{"formula": "Ru(C5H5)2 adsorbed on the clean Ti(0001) surface", "case": "coverage 0.84 per nm², intact", "xc": "r2SCAN+rVV10", "remark": "partly dissociated, with a bond stretched by over 18%; may include a change of the slab's magnetic state; the slab's magnetism is unchecked; the slab's magnetism is probably much exaggerated; some Bader basins are ill defined", "sum of the net atomic Bader charges over the adsorbate [e]": -5.32}
{"formula": "atomic O on Al–Rh-terminated RhAl(110) in the presence of 5.9 adsorbed Al(CH3) per nm²", "case": "1.01 nm² cell", "xc": "rev-vdW-DF2", "remark": "an adsorbed state may be short-lived", "Bader net charge Q_ads [e]": -1.28, "adsorption-induced work function change [eV]": 0.01, "ω_max of the adsorbate (harmonic) [cm^-1]": 571}
{"formula": "Ni(acac)2 adsorbed on Al/Ni-terminated NiAl(110) precovered with 3.0 C2H5 per nm²", "case": "1.64 nm² cell, acac: acetylacetonate", "xc": "rev-vdW-DF2", "Bader net charge Q_ads [e]": -0.90, "adsorption-induced work function change [eV]": -0.58, "ω_max of the adsorbate (harmonic) [cm^-1]": 3103}
{"formula": "AlCl2 adsorbed on Rh(111) precovered with 9.9 AlCl per nm²", "case": "1.01 nm² cell", "xc": "rev-vdW-DF2", "remark": "an adsorbed state may be short-lived", "Bader net charge Q_ads [e]": 0.82, "adsorption-induced work function change [eV]": 0.24, "ω_max of the adsorbate (harmonic) [cm^-1]": 580}
{"formula": "N(CH3)2* on Al/Cu-terminated θ-CuAl2(101)", "xc": "rev-vdW-DF2", "Bader net charge Q_ads [e]": -0.71, "ΔΦ upon adsorption (1 adsorbate per 1.41 nm²) [eV]": -0.34, "ω_max of the adsorbate (harmonic) [cm^-1]": 2978}
{"formula": "CH2CH2I adsorbed on the Ru(0001) surface precovered with 9.8 × 10^14 O atoms/cm²", "case": "1.02 nm² cell", "xc": "rev-vdW-DF2", "Bader net charge Q_ads [e]": 0.13, "adsorption-induced work function change [eV]": -0.96, "ω_max of the adsorbate (harmonic) [cm^-1]": 3056}
{"formula": "SiHI2 on the N(CH3)2-modified TaSi2(10-12) slab (silicon termination, initial N(CH3)2 surface density 3.9 per nm²)", "case": "1.53 nm² cell", "xc": "rev-vdW-DF2", "remark": "the layer rearranges into a higher form than its reference, and a lower one may exist", "Bader net charge Q_ads [e]": -0.58, "adsorption-induced work function change [eV]": 0.60, "ω_max of the adsorbate (harmonic) [cm^-1]": 2058}
{"formula": "Co(tmeda)(C2H4)Cl adsorbed on Co(0001)", "case": "tmeda: tetramethylethylenediamine", "xc": "rev-vdW-DF2", "remark": "a bond is so stretched that an adsorbate may be little more than its pieces; some starts fell apart, so it may be short-lived", "Bader net charge Q_ads [e]": -0.60, "ΔΦ upon adsorption (1 adsorbate per 1.33 nm²) [eV]": -1.71, "ω_max of the adsorbate (harmonic) [cm^-1]": 3038}
{"formula": "SiMe3(NHSiMe3) adsorbed on Ge(100)-(2×1), with one OH and one H on each dimer, and every OH on the same side of the row", "case": "coverage 0.78 per nm², intact", "xc": "r2SCAN+rVV10", "sum of the net atomic Bader charges over the adsorbate [e]": 0.04, "shift in the local vacuum level above the surface upon adsorption [eV]": -0.19}
{"formula": "CoCp(CO)2 adsorbed on amorphous HfO2 with 6.7 F per nm²", "case": "coverage 0.84 per nm², intact", "xc": "r2SCAN+rVV10", "remark": "one small patch, and a learned potential made the glass; the surface is metastable, as it has a lower form", "sum of the net atomic Bader charges over the adsorbate [e]": 0.07, "shift in the local vacuum level above the surface upon adsorption [eV]": -0.89}
{"formula": "Ta(NtBu)(NEt2)3 adsorbed on bare β-Si3N4(0001)", "case": "coverage 0.67 per nm², intact", "xc": "r2SCAN+rVV10", "remark": "the surface is metastable, as it has a lower form", "sum of the net atomic Bader charges over the adsorbate [e]": -0.07, "shift in the local vacuum level above the surface upon adsorption [eV]": -1.80}
{"formula": "SiHCl2 adsorbed on Si-terminated NbSi2(10-12) precovered with 16.3 F per nm²", "case": "1.53 nm² cell", "xc": "rev-vdW-DF2", "remark": "the surface itself rearranges; the layer rearranges into a higher form than its reference, and a lower one may exist; an adsorbed state may be short-lived; the layer has a lower arrangement that the search missed; may include a further rebuilding of the surface", "Bader net charge Q_ads [e]": 0.19, "adsorption-induced work function change [eV]": -0.11, "ω_max of the adsorbate (harmonic) [cm^-1]": 2203}
{"formula": "Co(CH2CHCH2)(CO)3 on the CH3-modified CoSi2(111) slab (silicon termination, initial CH3 surface density 5.4 per nm²)", "case": "1.49 nm² cell", "xc": "rev-vdW-DF2", "remark": "the surface itself rearranges", "Bader net charge Q_ads [e]": -1.60, "adsorption-induced work function change [eV]": 0.18, "ω_max of the adsorbate (harmonic) [cm^-1]": 3101}
{"formula": "BCl3 adsorption complex on clean Ni(100)", "case": "coverage 1.04 per nm², intact", "xc": "r2SCAN+rVV10", "remark": "at best metastable, as a reacted form is lower in r2SCAN+rVV10", "sum of the net atomic Bader charges over the adsorbate [e]": -0.58, "work function change upon adsorption [eV]": -0.30, "absolute Hirshfeld spin moment of the adsorbate [μ_B]": 0.04}
{"formula": "Ir(EtCp)(cod) adsorbed on Ir(211) precovered with 5.5 H per nm²", "case": "1.82 nm² cell, cod: 1,5-cyclooctadiene", "xc": "rev-vdW-DF2", "remark": "an adsorbate's ring lies on the surface, and has nearly left its metal", "Bader net charge Q_ads [e]": -0.12, "adsorption-induced work function change [eV]": -1.16, "ω_max of the adsorbate (harmonic) [cm^-1]": 3027}
{"formula": "ZrCl4/GaAs(110)-(OH,H) with one OH on every top Ga and one H on every top As", "case": "coverage 0.74 per nm², intact", "xc": "r2SCAN+rVV10", "remark": "the surface is metastable, as it has a lower form; at best metastable, as a reacted form is lower in r2SCAN+rVV10", "sum of the net atomic Bader charges over the adsorbate [e]": -0.10, "shift in the local vacuum level above the surface upon adsorption [eV]": 1.27}
{"formula": "atomic O on Si-terminated Mo3Si(110) with 14.8 O per nm² preadsorbed", "case": "1.35 nm² cell", "xc": "rev-vdW-DF2", "remark": "the surface itself rearranges; the layer rearranges into a higher form than its reference, and a lower one may exist; the layer has a lower arrangement that the search missed", "Bader net charge Q_ads [e]": -1.37, "adsorption-induced work function change [eV]": 0.03, "ω_max of the adsorbate (harmonic) [cm^-1]": 784}
{"formula": "N(CH3)2 on Pt(111)", "xc": "rev-vdW-DF2", "Bader net charge Q_ads [e]": -0.03, "ΔΦ upon adsorption (1 adsorbate per 1.29 nm²) [eV]": -0.86, "ω_max of the adsorbate (harmonic) [cm^-1]": 2988}
{"formula": "SiH3(NMe2) adsorbed on hydroxylated monoclinic ZrO2(-111), with 2.3 terminal OH, 2.3 bridging OH and 2.3 H2O per nm²", "case": "coverage 0.75 per nm², intact", "xc": "r2SCAN+rVV10", "sum of the net atomic Bader charges over the adsorbate [e]": 0.26, "shift in the local vacuum level above the surface upon adsorption [eV]": -0.16}
{"formula": "Ru/Si-terminated CsCl-type RuSi(110) precovered with 14.4 Si per nm², with NH adsorbed", "case": "0.97 nm² cell", "xc": "rev-vdW-DF2", "Bader net charge Q_ads [e]": -1.51, "adsorption-induced work function change [eV]": -0.24, "ω_max of the adsorbate (harmonic) [cm^-1]": 3430}
{"formula": "C2/D0_23-ZrAl3(110) (Al-terminated)", "xc": "rev-vdW-DF2", "Bader net charge Q_ads [e]": -2.28, "ΔΦ upon adsorption (1 adsorbate per 1.47 nm²) [eV]": 0.16, "ω_max of the adsorbate (harmonic) [cm^-1]": 1461}
{"formula": "atomic O on Si-terminated tetragonal WSi2(112) with 9.6 CO per nm² preadsorbed", "case": "1.24 nm² cell", "xc": "rev-vdW-DF2", "remark": "the surface itself rearranges; the layer rearranges into a lower form than its reference; an adsorbed state may be short-lived; the layer has a lower arrangement that the search missed; the search may have missed a lower arrangement of the layer; may include a further rebuilding of the surface; the layer is metastable", "Bader net charge Q_ads [e]": -1.59, "adsorption-induced work function change [eV]": 0.04, "ω_max of the adsorbate (harmonic) [cm^-1]": 636}
{"formula": "Ni(CH2CHCH2)Cp adsorbed on Ni-terminated δ-Ni2Si(100) (axes b < a < c) precovered with 22.9 Ni per nm²", "case": "1.05 nm² cell", "xc": "rev-vdW-DF2", "Bader net charge Q_ads [e]": -0.62, "adsorption-induced work function change [eV]": -0.98, "ω_max of the adsorbate (harmonic) [cm^-1]": 3059}
{"formula": "P atom adsorbed on the Si-terminated Mo5Si3(110) surface", "xc": "rev-vdW-DF2", "Bader net charge Q_ads [e]": -0.68, "ΔΦ upon adsorption (1 adsorbate per 1.01 nm²) [eV]": 0.09, "ω_max of the adsorbate (harmonic) [cm^-1]": 343}
{"formula": "MoOF4 adsorbed on the Mo(110) surface precovered with 10.7 × 10^14 Si atoms/cm²", "case": "1.12 nm² cell", "xc": "rev-vdW-DF2", "Bader net charge Q_ads [e]": -0.84, "adsorption-induced work function change [eV]": 0.54, "ω_max of the adsorbate (harmonic) [cm^-1]": 1027}
{"formula": "O2 on the α-quartz SiO2(10-10) surface with a vicinal silanol density of 7.6 per nm²", "case": "coverage 0.76 per nm², intact", "xc": "r2SCAN+rVV10", "sum of the net atomic Bader charges over the adsorbate [e]": -0.01, "shift in the local vacuum level above the surface upon adsorption [eV]": -0.03, "absolute Hirshfeld spin moment of the adsorbate [μ_B]": 1.98}
{"formula": "Hf(HCl)(NH2)CpCl adsorbed on Hf/N-terminated HfN(100)", "xc": "rev-vdW-DF2", "remark": "some starts fell apart, so it may be short-lived", "Bader net charge Q_ads [e]": -1.73, "ΔΦ upon adsorption (1 adsorbate per 1.03 nm²) [eV]": -0.06, "ω_max of the adsorbate (harmonic) [cm^-1]": 3415}
{"formula": "CO adsorbed on AlN(0001) with OH on 3/4 of the top Al atoms and H2O on the remaining 1/4", "case": "coverage 1.00 per nm², intact", "xc": "r2SCAN+rVV10", "remark": "the slab has an unscreened polarization field; the surface is metastable, as it has a lower form", "sum of the net atomic Bader charges over the adsorbate [e]": 0.00, "shift in the local vacuum level above the surface upon adsorption [eV]": -0.02}
{"formula": "atomic Cl adsorbed on Ni/Si-terminated NiSi(111) precovered with 2.6 H per nm²", "case": "1.16 nm² cell", "xc": "rev-vdW-DF2", "remark": "the layer rearranges into a higher form than its reference, and a lower one may exist", "Bader net charge Q_ads [e]": -0.73, "adsorption-induced work function change [eV]": 0.16, "ω_max of the adsorbate (harmonic) [cm^-1]": 320}
{"formula": "Pt(MeCp)Me3 adsorbed on Si(100)-(2×1), with one NH2 and one H on each dimer, and every NH2 on the same side of the row", "case": "coverage 0.85 per nm², intact", "xc": "r2SCAN+rVV10", "sum of the net atomic Bader charges over the adsorbate [e]": -0.01, "shift in the local vacuum level above the surface upon adsorption [eV]": -0.09}
{"formula": "CH on Si-terminated MnP-type RhSi(011) (cell axes b < a < c) pre-covered with 12.6 Si/nm²", "case": "1.58 nm² cell", "xc": "rev-vdW-DF2", "remark": "the search may have missed a lower arrangement of the layer", "Bader net charge Q_ads [e]": -1.95, "adsorption-induced work function change [eV]": -0.05, "ω_max of the adsorbate (harmonic) [cm^-1]": 2967}
{"formula": "SiH2 adsorbed on silicon-terminated IrSi(011) (lattice axes b < a < c) with a precoverage of 10.2 F per nm²", "case": "1.57 nm² cell", "xc": "rev-vdW-DF2", "remark": "the surface itself rearranges; the layer rearranges into a lower form than its reference; the layer has a lower arrangement that the search missed; the search may have missed a lower arrangement of the layer; may include a further rebuilding of the surface", "Bader net charge Q_ads [e]": 0.89, "adsorption-induced work function change [eV]": -0.18, "ω_max of the adsorbate (harmonic) [cm^-1]": 2193}